Computed values

Q: What does r²SCAN give for Ir2Si (Fm-3m)?
A: The theoretical band gap is 0.00 eV.

Task: estimate the r²SCAN+rVV10 result for RuSiON5H12F7 (Pc).
Answer: theoretical band gap 3.22 eV

Q: What does r²SCAN give for Ni2InSn2 (Pmmn)?
A: The theoretical band gap is 0.00 eV.

Task: estimate the HSE result for Cs3Cd2GeBr9 (P-3m1).
Answer: theoretical band gap 1.67 eV